Calculated properties

stishovite (SiO2); GGA-PBEsol; incompressibility: 294 GPa [expt.: bulk modulus 314 GPa (stishovite)]
Sr2CoMoO6 (space group Fm-3m); PET-OMat-S (machine-learned potential); mean atomic volume: 12.7 Å3/atom
Sn9C (space group No. 8); GGA-PBEsol; mean atomic volume: 30.1 Å3/atom
GeSSe (space group No. 156), -2.4% biaxial strain in (0001), no Poisson relaxation; PBE+D3; lowest optical-branch frequency at the BZ center (negative for an imaginary mode): 114.1 cm-1
CaNS3 (space group No. 148); PBE+D3(BJ); crystal density: 2.643 g/cm^3; mean NN distance: 1.926 Å; a-axis length: 5.985 Å; unit-cell parameter c: 18.26 Å; avg. 1NN shell distance (S site): 1.717 Å
SnGaInO5 (space group No. 10); PET-MAD-S 1.6 (machine-learned potential); mean atomic volume: 12.8 Å3/atom
TaWO5 (space group Amm2); GGA-PBEsol; crystal density: 7.813 g/cm^3; mean NN distance: 1.920 Å; a-axis length: 3.830 Å; b: 3.835 Å; unit-cell parameter c: 12.87 Å; mean Ta-site bond distance (CN = 6): 1.997 Å
ZrTi3S8 (space group C222); SCAN; computed band-gap energy: 0.00 eV